{"compound": "a-GeSe2", "system": "one Kr atom, transition state at a single cell's bottleneck: centre to nearest atom of the empty glass 2.32 Å, shortest guest–glass separation Kr···Se 3.37 Å", "method": "r2SCAN+rVV10", "remark": "a learned potential made the glass", "Bader charge of Kr [e]": -0.03, "largest displacement of an atom of the glass [Å]": 1.48, "strain energy of the glass [eV]": 0.72}
{"compound": "a-ZrSiO4", "system": "one Kr atom, transition state at a single cell's bottleneck: centre to nearest atom of the empty glass 1.65 Å, shortest guest–glass separation Kr···O 2.58 Å", "method": "r2SCAN+rVV10", "remark": "a learned potential made the glass; bonds of the glass change; what the saddle joins is unconfirmed", "Bader charge of Kr [e]": 0.04, "largest displacement of an atom of the glass [Å]": 1.85, "strain energy of the glass [eV]": 2.87, "strain energy that stays once the gas is removed [eV]": 1.61}